Computed values

Crystal, Symmetry, Method, Density of states within about 0.2 eV of the Fermi energy [states/eV per atom]
ordered Hf₀.₅Zr₀.₅N, P6̄m2, revPBE, 0.270